First-principles data

Calculations on Ca1 N2 Nb2 O4 Sr1 (I4mm) with LDA (remark: doubtful: it includes the strain energy of another functional's geometry) yield a mixing energy relative to SrNbNO2 and CaNbNO2 in the P4mm structure of 2.689 meV/atom.